Computed values

At the optB86b-vdW level, a (101̄0) slab of intermetallic CuIn (thickness: approx. 11 Å) shows an electron work function of 4.5 eV.
According to r2SCAN meta-GGA, tetragonal intermetallic CaTa₂Ru₃ (space group P4/mmm) has a calculated electronic band gap of 0.0 eV.
According to r2SCAN+D3(BJ), the neutral Cuᵢ defect in trigonal zirconium tantalum platinum selenide ZrTa₂Pt₂Se₁₀ (space group P3m1) (45-atom host supercell) has a density of states N(E) averaged over approximately EF ± 0.4 eV of 0.217 states/eV per atom.
According to DFT (PBEsol), tetragonal calcium lanthanum cobalt phosphide CaLaCo₄P₄ (space group P4/mmm) has a lowest optical phonon frequency at Γ (imaginary shown as negative) of 101.7 1/cm.